β-Ga2O3 [#12], calcium-nitrogen pair (CaGa–NO), charge +3, at a 6-fold site of Ga and a 3-fold site of O, C1 symmetry, atom: the defect's N, with 2 O as neighbours by DFT-r2SCAN -> largest principal self-force constant with all other atoms frozen 38.2 eV/Å², self-force constant along the middle principal axis with the rest of the lattice frozen 29.2 eV/Å², on-site force constant along the softest direction (all other atoms fixed) 6.72 eV/Å²
YAl3N4 [#8], rhenium substituting for yttrium (ReY), ordered alloy by DFT-HSE06 (remark: a charge may not be stable; the carriers may be the host's own) -> q_max (stable charge states) 4 e
decomposition of adsorbed Pt(CH3)2(CO)2 to adsorbed Pt(CH3)(CO)2 and adsorbed CH3 on the Pt(111) surface by harmonic transition-state theory on r2SCAN+rVV10//rev-vdW-DF2 (remark: the same calculation in rev-vdW-DF2 missed its lab check on barriers) -> log10(k_1/s⁻¹), forward step, T = 200 °C 6.5, log10(k_1/s⁻¹), forward step, T = 300 °C 7.6, log10(k_1/s⁻¹), forward step, T = 400 °C 8.3, log10 γ at 300 °C, γ = reaction probability per gas-surface collision 0.0
MgO [#225], nitrogen-nitrogen pair (NO–NO), charge -1, spin 1/2, about D2h symmetry, nucleus: N with 6 Mg at 2.09 to 2.12 Å, part of the defect and with the most spin, mean of 2 alike by r2SCAN on HSE06 geometries -> ¹⁴N quadrupole coupling constant e²qQ/h 3.77 MHz, spin-up minus spin-down electron count in the atom's Voronoi cell 0.438 electrons
wurtzite AlN with Li on 2.08% of the cation sites and Ti on 4.17% of the cation sites, stress-free, one quasi-random Al45Ti2LiN48 cell, lowest unconstrained path found for polarization reversal in 48 formula units by HSE06 on r2SCAN+rVV10 geometries -> theoretical band gap E_g (at the transition state) 3.61 eV
C-type Y2O3, fluorine-germanium pair (FO–GeY), charge -1, spin 1/2, on the Y site with 6 O at a mean 2.28 Å, about C1 symmetry, nucleus: Y with 1 F at 2.22 Å and 5 O at 2.23 to 2.34 Å, 3.48 Å from the atom with the most spin by DFT-HSE06 -> spin-up minus spin-down electron count in the atom's Voronoi cell 0.057 electrons, PAW-sphere s spin population of the atom 0.002 electrons, p-orbital spin population in the atom's PAW sphere 0.011 electrons, d-projected spin magnetization within the atom's PAW sphere 0.027 electrons, f-orbital spin population in the atom's PAW sphere 0.002 electrons
InAl3As4 [#215], fluorine substituting for arsenic (FAs), ordered alloy by DFT-HSE06 (remark: a charge may not be stable; a further charge may be stable) -> lowest thermodynamically stable charge state -2 e
amorphous 1:3:6 indium-gallium-zinc oxide, O atom (bonded to 2 Ga and 1 Zn; 3.55 Å from the defect) at an O vacancy holding one H (charge -1; as H on metal; the missing O was bonded to 1 In, 1 Ga and 2 Zn; nearest metals Zn at 1.5 Å, Ga at 1.7 Å, Zn at 2.0 Å, In at 2.6 Å and Ga at 3.5 Å) by LAK on r2SCAN geometries (remark: such values missed their lab check; a learned potential made the glass; metals trap two of the electrons, and in HSE06 such forms are almost never as stable as charge +1) -> oxygen-17 quadrupolar coupling C_Q 4.54 MHz
the first transition state in the aqueous cleavage of the Si-N bond of Si(NHSiH3)(NH2)2-NHSiH3 (a cluster model of silicon nitride) by H3PO4 with H3O⁺, 3 further explicit waters, etchant at 1 mol/L, its parts already together, associative path; at this point: Si-O forms by ωB97M-V/SMD//B3LYP-D4 -> Si(central)–N(leaving) Wiberg index 0.90, intrinsic atomic orbital (IAO) charge on the Si center 1.76 e, intrinsic atomic orbital (IAO) charge of the departing nitrogen -1.15 e, Wiberg bond order of the Si–O bond being formed 0.18
Y-doped antipolar orthorhombic Pbca HfO2 with 12.5% Y on the cation sites and 3.12% charge-compensating O vacancies on the O sites, in-plane lattice fixed to the polar phase's (001) plane at -2% biaxial strain, most stable orientation of this phase, one Hf28Y4O62 special quasirandom structure by DFT-r2SCAN (remark: not checked against measurements) -> energy relative to the polar orthorhombic Pca2_1 film -33.4 meV per formula unit
sapphire (Al2O3), yttrium-vacancy pair (YAl–VAl), charge 0, spin 1/2, about C1 symmetry, nucleus: O with 4 Al at 1.84 to 2.01 Å, 2.51 Å from the atom with the most spin by DFT-HSE06 (remark: a lower, rearranged state exists) -> p-orbital spin population in the atom's PAW sphere 0.079 electrons
α-cristobalite SiO2(101) with 4.9 single silanols per nm², band of the bend of OH bonded to Si (the higher in wavenumber of 2 such; one mode per cell) at the reacting site before the step Hf-O-H* + SiMe3(NMe2) → Hf-O-SiMe3* + HNMe2 (earlier: HfCl4 binds at O-H and loses Cl as HCl, then H2O replaces the grafted group's Cl with OH, releasing HCl (three times)), 1.6 nm² cell by DFT-PBEsol (remark: such values missed their lab check in r2SCAN+rVV10) -> vibrational frequency in the harmonic approximation 1107 1/cm
electron-impact ion-pair formation from the gas-phase NbCl5–pyridine adduct, giving NbCl5⁻ and the pyridine radical cation with the electron scattered, py: pyridine by B2GP-PLYP-D3(BJ)//ωB97X-D3(BJ) (remark: not checked against measurements) -> reaction threshold energy from thermochemistry at 0 K 7.31 eV
AlN(10-10) with 1 ML OH atop surface Al and 1 ML H atop surface N (one per site), band of the symmetric Hf-N stretch of N bonded to two C and Hf (mixed with the rock of CH3 bonded to N; symmetric N-C stretch of CH3 bonded to N; one mode per cell) at the reacting site after the step O-H* + Hf(NMe2)4 → O-Hf(NMe2)3* + HNMe2, 0.9 nm² supercell by DFT-PBEsol (remark: not checked against measurements; the product may have lower forms; rough, from few k-points) -> sum of the two in-plane components of the infrared intensity per cell 21 km/mol
zincblende GaAs [#216], gallium-gallium pair (GaAs–GaAs), charge -1, spin 1/2, about C1 symmetry, nucleus: Ga with 4 Ga at 2.39 to 2.55 Å, part of the defect and with the most spin by PBEsol on HSE06 geometries (remark: sensitive to the k-mesh; rough, as it's sensitive to the k-mesh; the isotropic part lacks core polarization) -> ⁶⁹Ga isotropic hyperfine coupling -13.5 MHz, ⁶⁹Ga anisotropic hyperfine parameter b (A∥ = a + 2b) 47.2 MHz
initially bare Nb(110), after adsorbing 9.8 S per nm², 0.92 nm² cell by RPBE//r2SCAN+rVV10 (remark: a rebuilt layer, which a real surface needn't reach; r2SCAN+rVV10 missed its lab check on level shifts) -> WF 4.88 eV, ΔΦ relative to the unmodified surface 0.49 eV